Simulation summary

BiO2 [C2/c]
functional: r²SCAN
highest polar LO phonon frequency: 647 1/cm

Mg₃₀ZnNiO₃₂ [P4/mmm]
functional: r2SCAN+U and HSE06
highest polar LO phonon frequency: 714 1/cm

NaLaCoWO₆ [P2₁]
functional: r2SCAN+U and HSE06
highest polar LO phonon frequency: 896 1/cm

FeSn₂(BO₃)₂ [C2/m]
functional: r2SCAN+U+rVV10 and HSE06
highest polar LO phonon frequency: 1404 1/cm

ordered Cd₀.₂₅Zn₀.₇₅Se [P-4m2]
functional: r2SCAN and r2SCAN+rVV10
highest polar LO phonon frequency: 243 1/cm

PbZrF₆ [Cmme]
functional: r²SCAN
remark: has imaginary modes
highest polar LO phonon frequency: 596 1/cm

CuPS₄ [C2/c]
functional: r2SCAN and r2SCAN+rVV10
highest polar LO phonon frequency: 631 1/cm

Rb(HF)(H2PO4) [Pna21]
functional: r²SCAN
highest polar LO phonon frequency: 2883 1/cm

Ga₅P₃Se₃ [Pmm2]
functional: r²SCAN
highest polar LO phonon frequency: 393 1/cm

LiSmO₂ [P2₁/c]
functional: r²SCAN
highest polar LO phonon frequency: 694 1/cm

GdTa₇O₁₉ [P-6c2]
functional: r2SCAN and HSE06
highest polar LO phonon frequency: 1001 1/cm

Ca₂SnTe₃ [Immm]
functional: r2SCAN and r2SCAN+rVV10
highest polar LO phonon frequency: 208 1/cm